InGaZnO4 in the amorphous state, Ga atom (neighbours O at 1.79, 1.82 and 1.88 Å; nearest metal Zn at 3.10 Å; 1.86 Å from the defect) with the most spin in its sphere at an O vacancy (charge +1; the missing O was bonded to 1 In, 1 Ga and 2 Zn; nearest metals Ga at 1.9 Å, Zn at 2.0 Å, In at 2.5 Å, Zn at 2.6 Å and Zn at 3.3 Å) by HSE06 on r2SCAN geometries (remark: a learned potential made the glass; it may ionize in a larger cell; this form is never the stable one in HSE06) => atomic s spin population ρs in the PAW sphere 0.061 electrons, atomic p spin population (PAW sphere) 0.076 electrons, atomic d spin population ρd within the PAW radius 0.014 electrons
Ga2O3 in the amorphous state, O atom (neighbours Ga at 1.80 Å (which has 4 O), Ga at 1.81 Å (5 O), Ga at 1.89 Å (4 O); 2.72 Å from the defect) at an O vacancy (charge +1; the missing O was bonded to 3 Ga; nearest metals Ga at 1.7 Å, Ga at 1.9 Å, Ga at 2.4 Å, Ga at 3.3 Å and Ga at 3.6 Å) by HSE06 on r2SCAN geometries (remark: a learned potential made the glass; this form is never the stable one in HSE06) => atomic s spin population ρs in the PAW sphere 0.007 electrons, atomic p spin population (PAW sphere) 0.035 electrons
amorphous In-Ga-Zn oxide (In:Ga:Zn = 5:1:6), H atom (neighbours Ga at 1.58 Å (which has 3 O); nearest O at 2.71 and 2.82 Å) at an O vacancy holding two H (charge +1; as one H on metal and a hydroxyl; the missing O was bonded to 2 In and 1 Ga; nearest metals Ga at 1.9 Å, In at 2.4 Å, In at 2.5 Å, Zn at 3.2 Å and Zn at 3.7 Å) by DFT-r2SCAN (remark: a learned potential made the glass; this form is never the stable one in HSE06) => atomic s spin population ρs in the PAW sphere 0.009 electrons
amorphous phase of In-Ga-Zn-O with 1:3:6 cation stoichiometry, O atom (neighbours Zn at 1.98 Å (which has 4 O), Zn at 1.99 Å (4 O), Zn at 2.03 Å (5 O), In at 2.08 Å (4 O); 1.53 Å from the defect) at an O vacancy (charge +1; the missing O was bonded to 1 In, 1 Ga and 2 Zn; nearest metals Ga at 1.8 Å, In at 2.0 Å, Zn at 2.1 Å, Zn at 2.1 Å and Zn at 3.5 Å) by DFT-r2SCAN (remark: a learned potential made the glass; this form is never the stable one in HSE06) => atomic s spin population ρs in the PAW sphere 0.008 electrons, atomic p spin population (PAW sphere) 0.052 electrons
amorphous In-Ga-Zn oxide (In:Ga:Zn = 4:1:1), In atom (neighbours O at 2.07, 2.12, 2.21, 2.21, 2.25 and 2.37 Å; nearest metal Ga at 3.08 Å; 3.73 Å from the defect) at an O vacancy holding one H (charge 0; as H on metal; the missing O was bonded to 2 In, 1 Ga and 1 Zn; nearest metals Zn at 2.0 Å, In at 2.3 Å, In at 2.3 Å, Ga at 2.3 Å and Ga at 3.3 Å) by LAK on r2SCAN geometries (remark: a learned potential made the glass; it may ionize in a larger cell; this form is never the stable one in HSE06) => atomic s spin population ρs in the PAW sphere 0.002 electrons, atomic p spin population (PAW sphere) 0.000 electrons, atomic d spin population ρd within the PAW radius 0.000 electrons
amorphous gallium-zinc oxide (1:2 Ga:Zn), O atom (neighbours Ga at 1.79 Å (which has 3 O), Zn at 1.94 Å (4 O), Zn at 1.96 Å (4 O); 3.23 Å from the defect) at an O vacancy (charge +1; the missing O was bonded to 1 Ga and 2 Zn; nearest metals Zn at 1.7 Å, Ga at 1.9 Å, Zn at 2.5 Å, Zn at 3.4 Å and Zn at 3.4 Å) by HSE06 on r2SCAN geometries (remark: a learned potential made the glass; this form is never the stable one in HSE06) => atomic s spin population ρs in the PAW sphere 0.003 electrons, atomic p spin population (PAW sphere) 0.054 electrons
amorphous In-Ga-Zn oxide (In:Ga:Zn = 1:2:1), O atom (neighbours Ga at 1.86 Å (which has 3 O), Ga at 2.01 Å (5 O), In at 2.14 Å (6 O), Zn at 2.21 Å (5 O); 3.04 Å from the defect) at an O vacancy (charge +1; the missing O was bonded to 1 In, 2 Ga and 1 Zn; nearest metals Ga at 1.8 Å, In at 2.4 Å, Ga at 2.4 Å, Zn at 2.4 Å and Ga at 3.5 Å) by LAK on r2SCAN geometries (remark: a learned potential made the glass; this form is never the stable one in HSE06) => atomic s spin population ρs in the PAW sphere 0.005 electrons, atomic p spin population (PAW sphere) 0.058 electrons
amorphous phase of In-Ga-Zn-O with 1:4:1 cation stoichiometry, O atom (neighbours Ga at 1.83 Å (which has 3 O), Ga at 1.86 Å (4 O), Zn at 1.98 Å (4 O); 3.03 Å from the defect) at an O vacancy holding two H (charge +1; as H2; the missing O was bonded to 3 Ga; nearest metals Ga at 1.9 Å, Ga at 2.4 Å, Ga at 2.8 Å, Ga at 3.0 Å and Ga at 3.2 Å) by LAK on r2SCAN geometries (remark: a learned potential made the glass; this form is never the stable one in HSE06) => atomic s spin population ρs in the PAW sphere 0.007 electrons, atomic p spin population (PAW sphere) 0.056 electrons
amorphous indium-zinc oxide (1:5 In:Zn), Zn atom (neighbours O at 1.96, 2.02, 2.07 and 2.29 Å; H at 1.72 Å; nearest metal Zn at 2.75 Å; 1.72 Å from the defect) at an O vacancy holding two H (charge +1; as two H on metals; the missing O was bonded to 4 Zn; nearest metals Zn at 1.8 Å, Zn at 1.9 Å, Zn at 2.3 Å, Zn at 2.4 Å and Zn at 3.1 Å) by LAK on r2SCAN geometries (remark: a learned potential made the glass; the structure isn't a minimum in HSE06; this form is never the stable one in HSE06) => atomic s spin population ρs in the PAW sphere -0.009 electrons, atomic p spin population (PAW sphere) -0.006 electrons, atomic d spin population ρd within the PAW radius 0.075 electrons
amorphous In-Ga-Zn oxide (In:Ga:Zn = 1:1:2), O atom (neighbours Ga at 1.81 Å (which has 4 O), Zn at 1.95 Å (4 O), In at 2.06 Å (4 O); 2.77 Å from the defect) at an O vacancy holding one H (charge 0; as H on metal; the missing O was bonded to 2 Ga and 1 Zn; nearest metals In at 1.9 Å, Zn at 2.2 Å, Ga at 2.7 Å, In at 3.0 Å and Ga at 3.1 Å) by LAK on r2SCAN geometries (remark: a learned potential made the glass; it may ionize in a larger cell; this form is never the stable one in HSE06) => atomic s spin population ρs in the PAW sphere 0.008 electrons, atomic p spin population (PAW sphere) 0.074 electrons
amorphous gallium-zinc oxide (1:5 Ga:Zn), H atom (neighbours Zn at 1.60 Å (which has 3 O), Zn at 1.70 Å (3 O); nearest O at 2.72 and 2.73 Å) at an O vacancy holding one H (charge 0; as H on metal; the missing O was bonded to 4 Zn; nearest metals Zn at 1.7 Å, Zn at 2.1 Å, Zn at 2.2 Å, Zn at 2.7 Å and Ga at 3.2 Å) by LAK on r2SCAN geometries (remark: a learned potential made the glass; it may ionize in a larger cell; this form is never the stable one in HSE06) => atomic s spin population ρs in the PAW sphere 0.012 electrons
amorphous indium-zinc oxide (1:3 In:Zn), O atom (neighbours Zn at 1.99 Å (which has 4 O), Zn at 2.06 Å (5 O), In at 2.12 Å (5 O), In at 2.18 Å (4 O); 3.13 Å from the defect) at an O vacancy (charge +1; the missing O was bonded to 1 In and 3 Zn; nearest metals In at 1.9 Å, Zn at 2.2 Å, Zn at 2.5 Å, Zn at 2.5 Å and In at 3.3 Å) by HSE06 on r2SCAN geometries (remark: a learned potential made the glass; it may ionize in a larger cell; this form is never the stable one in HSE06) => atomic s spin population ρs in the PAW sphere 0.010 electrons, atomic p spin population (PAW sphere) 0.045 electrons
amorphous indium-zinc oxide (1:1 In:Zn), In atom (neighbours O at 2.01, 2.07, 2.11 and 2.14 Å; nearest metal In at 3.14 Å; 2.53 Å from the defect) at an O vacancy (charge +1; the missing O was bonded to 3 In and 1 Zn; nearest metals In at 2.1 Å, In at 2.5 Å, Zn at 2.6 Å, In at 2.9 Å and Zn at 3.4 Å) by LAK on r2SCAN geometries (remark: a learned potential made the glass; it may ionize in a larger cell; this form is never the stable one in HSE06) => atomic s spin population ρs in the PAW sphere 0.007 electrons, atomic p spin population (PAW sphere) 0.005 electrons, atomic d spin population ρd within the PAW radius 0.006 electrons
amorphous phase of In-Ga-Zn-O with 3:1:2 cation stoichiometry, In atom (neighbours O at 2.11, 2.12, 2.13, 2.19, 2.24 and 2.31 Å; nearest metal Ga at 3.01 Å; 2.66 Å from the defect) at interstitial H (charge 0; as H on metal; nearest metals Zn at 1.7 Å, In at 2.6 Å, In at 2.7 Å, Zn at 3.0 Å and Ga at 3.0 Å) by DFT-r2SCAN (remark: a learned potential made the glass; the structure isn't a minimum in HSE06; this form is never the stable one in HSE06) => atomic s spin population ρs in the PAW sphere -0.002 electrons, atomic p spin population (PAW sphere) -0.003 electrons, atomic d spin population ρd within the PAW radius 0.000 electrons